- Hf2ZrN4 [Cmcm]: mBJ hole effective mass (harmonic mean over directions) 0.792 m0
- trigonal Mg2CdHf3N6 [P31m]: AK13 hole effective mass (harmonic mean over directions) 0.602 m0
- monoclinic Tl5BiTe4 [C2/m]: r²SCAN+SOC (remark: doubtful: the gap is so narrow that the bands may be inverted) hole effective mass (harmonic mean over directions) 0.253 m0
- rhombohedral Ba3SiS4O [R3m]: r²SCAN+D3(BJ) (remark: doubtful) hole effective mass (harmonic mean over directions) 2.184 m0
- monoclinic AgGaP2Se4S2 [C2]: mTASK (remark: doubtful) hole effective mass (harmonic mean over directions) 1.143 m0
- Sn5S8Se2 [C2/m], sheet, 2 layers: r²SCAN+D3(BJ) hole effective mass (harmonic mean over directions) 0.446 m0
- tetragonal MgTl2SiSe4 [I-42m]: LDA (remark: doubtful: the gap is so narrow that the bands may be inverted) hole effective mass (harmonic mean over directions) 0.460 m0
- monoclinic ordered HfS1.5Se0.5 [P2_1/m]: r²SCAN+D3(BJ) hole effective mass (harmonic mean over directions) 0.332 m0
- tetragonal Cs2CaI2Cl2 [I4/mmm]: r²SCAN hole effective mass (harmonic mean over directions) 1.258 m0
- orthorhombic ordered GaSe0.5S0.5 [Imm2]: r²SCAN+D3(BJ) hole effective mass (harmonic mean over directions) 0.409 m0
- Cu2SiS2Se [Imm2]: mBEEF (remark: doubtful) hole effective mass (harmonic mean over directions) 1.235 m0
- monoclinic Tl2HfBr2I4 [C2/m]: r²SCAN hole effective mass (harmonic mean over directions) 1.240 m0
- rhombohedral CaMgSbI [R-3m], two-dimensional structure, 2 layers: r²SCAN+D3(BJ)-ATM+SOC hole effective mass (harmonic mean over directions) 0.285 m0
- Cs2MnF2Cl4 [I4/mmm]: PBEsol (remark: doubtful) hole effective mass (harmonic mean over directions) 1.467 m0
- monoclinic ordered LiBSe1.5S0.5 [C2]: PBEsol hole effective mass (harmonic mean over directions) 0.390 m0, modulus of rigidity (Hill average) 30.15 GPa, isotropic Young's modulus in the Voigt–Reuss–Hill (VRH) scheme 77.63 GPa, max. Γ phonon freq. (computed cell) 659.0 cm^-1, ΔH_mix relative to LiBSe2 (I-42d) and LiBS2 (I-42d) 1.266 meV per atom, νH 0.287
- orthorhombic ordered MgGe0.5Si0.5N2 [Pmn2_1]: r²SCAN+D3(BJ)-ATM (remark: doubtful) hole effective mass (harmonic mean over directions) 1.423 m0
- monoclinic ZrSnS4 [C2/m]: rVV10 (remark: doubtful: differences from other cells or methods may come from unequal k-meshes, smearings or other settings) hole effective mass (harmonic mean over directions) 0.586 m0
- Ag2SiTe3 [P21/c]: optB88-vdW hole effective mass (harmonic mean over directions) 0.592 m0
- hexagonal TiO2 (titanium dioxide) [P6_222]: LDA (remark: doubtful) hole effective mass (harmonic mean over directions) 1.649 m0; vs lab value: TiO2 (anatase, I41/amd): hole mass = 0.8 m_e (298 K)
- orthorhombic BaNb2O6 (barium metaniobate) [Pbam]: HSEsol (remark: doubtful) hole effective mass (harmonic mean over directions) 1.759 m0
- monoclinic ordered Ga0.5Al0.125In0.375As0.75Sb0.25 [Cm]: r²SCAN (remark: doubtful: the gap is so narrow that the bands may be inverted) hole effective mass (harmonic mean over directions) 0.175 m0
- rhombohedral BeCd3Te3Se [R3m]: r²SCAN-L hole effective mass (harmonic mean over directions) 0.379 m0, ΔH_mix relative to BeCd3Se4 (P-43m) and BeCd3Te4 (P-43m) 12.39 meV per atom
- LaYAl2O6 [Imm2]: PBEsol (remark: doubtful) hole effective mass (harmonic mean over directions) 1.020 m0
- monoclinic Sr5N2Se2 [C2/m]: vdW-DF-cx hole effective mass (harmonic mean over directions) 1.613 m0
- trigonal PoSbBr [P3m1]: TPSS (remark: doubtful: the gap is so narrow that the bands may be inverted) hole effective mass (harmonic mean over directions) 0.205 m0
- rhombohedral SrCa8Bi6 [R-3]: vdW-DF3-opt1 hole effective mass (harmonic mean over directions) 0.165 m0
- MgSnPAs [Cc]: r²SCAN hole effective mass (harmonic mean over directions) 0.254 m0
- tetragonal Al10As8BiP [P-4]: r²SCAN hole effective mass (harmonic mean over directions) 0.285 m0, ΔH_mix relative to Al5As4Bi (I-4) and Al5As4P (I-4) 8.947 meV per atom
- monoclinic YLuGe2O7 [C2]: PBEsol (remark: doubtful: two programs disagree under PBEsol) hole effective mass (harmonic mean over directions) 2.242 m0
- CaPdO3 [P6322]: EV93 (remark: doubtful) hole effective mass (harmonic mean over directions) 3.078 m0
- triclinic ordered Sn0.75Si0.25AsS [P1]: vdW-DF2 (remark: doubtful: it relaxed to a cell whose proportions differ from the given one's by over 8%) hole effective mass (harmonic mean over directions) 1.231 m0, ΔH_mix relative to SiAsS (P-1) and SnAsS (P-1) 7.074 meV per atom
- triclinic Al2SnI2Br4 [P1]: r²SCAN+D3(BJ) hole effective mass (harmonic mean over directions) 1.381 m0, ΔH_mix relative to Al2SnI6 (R3) and Al2SnBr6 (R3) -1.211 meV per atom